Simulation summary

Formula; Space group; Case; Theory; Remark; Result
BaZr2F10(11-2) slab; C2/c; F (out of 3 F) termination above 2 F, 2 F (out of 3 F) and F; DFT (r2SCAN); -; "energy of occupied surface states above the valence band maximum 0.67 eV; mean tensile surface stress (τ_11 + τ_22)/2 0.8 N/m"
CrV3O9(100) slab; C2/c; half a layer of Cr termination above O; r2SCAN+U; -; "energy of occupied surface states above the valence band maximum 0.37 eV; unoccupied surface-state position below the conduction band edge 0.23 eV; mean tensile surface stress (τ_11 + τ_22)/2 0.4 N/m"
alpha-Y2TiO5(001) slab; -; O termination above Y; DFT (r2SCAN); -; "energy of occupied surface states above the valence band maximum 0.81 eV; unoccupied surface-state position below the conduction band edge 0.18 eV; mean tensile surface stress (τ_11 + τ_22)/2 2.0 N/m"
GeAs2O7(110) slab; P-1; half a layer of O termination above As; DFT (r2SCAN); -; "energy of occupied surface states above the valence band maximum 1.03 eV; unoccupied surface-state position below the conduction band edge 0.11 eV; mean tensile surface stress (τ_11 + τ_22)/2 1.9 N/m"
Cs2TcF6(01-11) slab; P-3m1; 2 F termination above F; DFT (r2SCAN); -; "energy of occupied surface states above the valence band maximum 0.25 eV; mean tensile surface stress (τ_11 + τ_22)/2 0.2 N/m"
Ba3Sc4O9(02-27) slab; R-3; Ba (out of Ba3Sc4O7) termination above O, Ba2Sc4O7 (out of Ba3Sc4O7) and O; DFT (r2SCAN); -; "energy of occupied surface states above the valence band maximum 0.25 eV; unoccupied surface-state position below the conduction band edge 1.22 eV; mean tensile surface stress (τ_11 + τ_22)/2 1.3 N/m"
Cu2CoB2O6(10-2) slab; P21/c; O termination above O and Cu2CoBO2; r2SCAN+U; -; "energy of occupied surface states above the valence band maximum 0.51 eV; mean tensile surface stress (τ_11 + τ_22)/2 1.0 N/m"
Ca2B2O5 (calcium pyroborate); P21/c; (10-3) slab, O (out of CaBO4) termination above CaBO, CaBO3 (out of CaBO4) and CaBO4; DFT (r2SCAN); -; "energy of occupied surface states above the valence band maximum 0.29 eV; unoccupied surface-state position below the conduction band edge 0.40 eV; mean tensile surface stress (τ_11 + τ_22)/2 0.3 N/m"
Ca4HfN4(2-21) slab; P-1; CaN (out of Ca4HfN4) termination above Ca3HfN3 (out of Ca4HfN4) and Ca4HfN4; DFT (r2SCAN); -; "energy of occupied surface states above the valence band maximum 0.31 eV; unoccupied surface-state position below the conduction band edge 1.19 eV; mean tensile surface stress (τ_11 + τ_22)/2 -0.3 N/m"
KAuF6 (potassium hexafluoroaurate); R-3m; (01-12) slab, F termination above 2 F; DFT (r2SCAN); -; "energy of occupied surface states above the valence band maximum 0.25 eV; mean tensile surface stress (τ_11 + τ_22)/2 0.3 N/m"
CsLiCdP2O7(110) slab; Pmc21; 2 Cs termination above O; DFT (r2SCAN); -; "energy of occupied surface states above the valence band maximum 0.37 eV; unoccupied surface-state position below the conduction band edge 0.27 eV; mean tensile surface stress (τ_11 + τ_22)/2 -0.1 N/m"
Sc2V2O7; P-1; (100) surface, ending in half a plane of O over O and V; r2SCAN+U; -; "energy of occupied surface states above the valence band maximum 0.31 eV; mean tensile surface stress (τ_11 + τ_22)/2 0.2 N/m"
Fe2ScF9; P-3m1; (0001) surface, ending in half a plane of F over Fe; r2SCAN+U; -; "energy of occupied surface states above the valence band maximum 1.96 eV; mean tensile surface stress (τ_11 + τ_22)/2 -0.1 N/m"
VS (vanadium monosulfide); P63/mmc; (21-30) slab, S termination above 2 V, S and S; DFT (r2SCAN); -; "energy of occupied surface states above the valence band maximum 0.12 eV; unoccupied surface-state position below the conduction band edge 0.52 eV; mean tensile surface stress (τ_11 + τ_22)/2 0.3 N/m"
ZnO2; Pa-3; (110) surface, ending in O over Zn2O2; DFT (r2SCAN); -; "energy of occupied surface states above the valence band maximum 0.18 eV; unoccupied surface-state position below the conduction band edge 0.70 eV; mean tensile surface stress (τ_11 + τ_22)/2 1.8 N/m"
YOF (yttrium oxyfluoride); P21/c; (111) slab, F termination above O; DFT (r2SCAN); -; "energy of occupied surface states above the valence band maximum 0.23 eV; unoccupied surface-state position below the conduction band edge 0.36 eV; mean tensile surface stress (τ_11 + τ_22)/2 2.0 N/m"
Au2SnF8(1-11) slab; P-1; F termination above F and AuF; r2SCAN+rVV10; -; "energy of occupied surface states above the valence band maximum 0.40 eV; mean tensile surface stress (τ_11 + τ_22)/2 1.3 N/m"
rutile-like cobalt dicyanamide(110) slab; -; N termination above 2 C; DFT (r2SCAN); -; "energy of occupied surface states above the valence band maximum 0.47 eV; mean tensile surface stress (τ_11 + τ_22)/2 0.2 N/m"
YIn(BO3)2(10-14) slab; R-3; O termination above O and YInB2O2; DFT (r2SCAN); -; "energy of occupied surface states above the valence band maximum 0.48 eV; unoccupied surface-state position below the conduction band edge 0.31 eV; mean tensile surface stress (τ_11 + τ_22)/2 1.6 N/m"
CoCO3; R-3c; (01-18) surface, ending in O over CoCO; r2SCAN+U; -; "energy of occupied surface states above the valence band maximum 0.47 eV; mean tensile surface stress (τ_11 + τ_22)/2 0.8 N/m"
Zn3(BO3)2; P-1; (110) surface, ending in ZnO over ZnO2; DFT (r2SCAN); -; "energy of occupied surface states above the valence band maximum 0.65 eV; mean tensile surface stress (τ_11 + τ_22)/2 -0.3 N/m"
La2PtO2; I4/mmm; (101) surface, ending in La over O; DFT (r2SCAN); -; "energy of occupied surface states above the valence band maximum 0.11 eV; unoccupied surface-state position below the conduction band edge 0.31 eV; mean tensile surface stress (τ_11 + τ_22)/2 0.6 N/m"
Pb3O(OH)2I2(100) slab; C2/m; I termination above Pb; DFT (r2SCAN); -; "energy of occupied surface states above the valence band maximum 0.15 eV; mean tensile surface stress (τ_11 + τ_22)/2 0.4 N/m"
Cs2RbCo(CN)6(001) slab; P21/c; half a layer of Cs2N2 termination above C; DFT (r2SCAN); -; "energy of occupied surface states above the valence band maximum 0.21 eV; mean tensile surface stress (τ_11 + τ_22)/2 0.0 N/m"
γ-MnS; P63mc; (10-10) surface, ending in MnS over MnS; DFT (r2SCAN); -; "energy of occupied surface states above the valence band maximum 0.22 eV; mean tensile surface stress (τ_11 + τ_22)/2 0.0 N/m"
Ca4Nb2O9(001) slab; P21/c; half a layer of O termination above CaO; DFT (r2SCAN); -; "energy of occupied surface states above the valence band maximum 0.83 eV; mean tensile surface stress (τ_11 + τ_22)/2 -1.7 N/m"
LuRu3O9(001) slab; P21/m; half a layer of Ru termination above O; DFT (r2SCAN); -; "energy of occupied surface states above the valence band maximum 0.23 eV; mean tensile surface stress (τ_11 + τ_22)/2 0.8 N/m"
Rb2PdH4(100) slab; P42/mnm; H termination above Rb2PdH2; DFT (r2SCAN); -; "energy of occupied surface states above the valence band maximum 0.32 eV; mean tensile surface stress (τ_11 + τ_22)/2 0.1 N/m"
SrAl2SiS6(131) slab; C2/c; S termination above Sr; r2SCAN+rVV10; -; "energy of occupied surface states above the valence band maximum 0.63 eV; mean tensile surface stress (τ_11 + τ_22)/2 0.2 N/m"
NaSbF6 (sodium hexafluoroantimonate); Fm-3m; (110) slab, 2 F termination above NaSbF2; DFT (r2SCAN); -; "energy of occupied surface states above the valence band maximum 0.70 eV; mean tensile surface stress (τ_11 + τ_22)/2 0.1 N/m"
BaMg(CO3)2; R-3m; (01-12) surface, ending in O over C, 2 O and BaMg; DFT (r2SCAN); -; "energy of occupied surface states above the valence band maximum 0.66 eV; mean tensile surface stress (τ_11 + τ_22)/2 -0.2 N/m"
C14H6K2O18Tb2(01-1) slab; P-1; H (out of HO) termination above half a layer of H, K, O, O (out of HO) and H; r2SCAN+rVV10; 4f levels left out; "energy of occupied surface states above the valence band maximum 0.21 eV; mean tensile surface stress (τ_11 + τ_22)/2 0.3 N/m"